Calculated properties

orthorhombic HfZr3O8 (hafnium zirconium oxide) (Pmm2), +2% biaxial strain in the (001) plane
functional: PBE
mean atomic volume: 11.9 Å³ per atom